Formula; Space group; Case; Functional; Remark; Result; experiment
FePTe₃; -; freestanding sheet; DFT-PBE; -; "lattice constant a 6.680 Å; mean distance to the nearest neighbour 2.489 Å; height between the outermost atoms 3.006 Å; mean distance from Fe to its 6 nearest neighbours 2.568 Å"; -
Fe2PtCo; Pmmm; (110) surface, 6.3 Å film; DFT-PBEsol; -; work function 5.04 eV; -
(110)-oriented Zr₄TaC₅ surface; I4/mmm, No. 139; 9.2 Å film; DFT-PBE; -; work function 3.65 eV; -
(010)-oriented ordered Mg₀.₅Zn₀.₅O surface; C2/m, No. 12; 4.6 Å film; DFT-PBE; -; electron affinity 4.31 eV; -
ordered Ba₀.₅Sr₁.₅ZrSnO₆; I4mm, No. 107; -; DFT-PBEsol; -; highest zone-centre vibration of the computed cell 842.6 cm⁻¹; -
NaTiAsCl; R3m, No. 160; -; PET-MAD-S 1.6 (machine-learned potential); -; formation energy -1.10 eV per atom; -
YBi₂O₄Br; P4/mmm, No. 123; Se(Br), 1 in 4; DFT-PBEsol; doubtful; "net spin moment of the cell 0.228 μB; largest spin moment on one atom 0.073 μB"; -
(112̄0)-oriented MgGeN₂ surface; P3m1, No. 156; 8.0 Å film; SevenNet-l3i5+D3(BJ) (machine-learned potential); -; surface energy 1.46 J/m²; -
GeSb₂Se₂Te₂; R3m, No. 160; Cd(Sb) (next to 6 Se), 1 in 8; rev-vdW-DF2; -; substitution energy -0.46 eV; -
KBr; Pm-3m; neutral K vacancy, 32-atom cell, K-rich; DFT-r2SCAN; -; formation energy 4.55 eV; -
(101̄0)-oriented hexagonal GaP surface; -; 13.5 Å film; PBE+D3(BJ); -; ionization energy 5.26 eV; GaP (F-43m): ionisation energy 5.86 eV
monteponite (CdO); -; (001) facet, 14.1 Å film; DFT (LDA); -; density of states within about 0.2 eV of the Fermi level 0.204 states/eV per atom; -
Hf2SSe2Te; P3m1; As substituting for Te, 1 in 4; PBE+D3(BJ); -; substitution energy 0.93 eV; -
rutile-type ZrO₂; -; -; DFT (LDA); doubtful: it includes the strain energy of another functional's geometry; formation energy -3.75 eV per atom; ZrO2 (phase not stated): formation enthalpy -1098.2 kJ/mol
(112̄0)-oriented Al₂CO surface; P6̄m2, No. 187; 6.9 Å film; DFT-PBEsol; -; electron affinity 3.06 eV; -
ZnCd3S3Se; Amm2; -; RPBE; doubtful: it includes the strain energy of another functional's geometry; energy of mixing from Zn4S3Se and Cd4S3Se in the Amm2 structure 6.659 meV/atom; -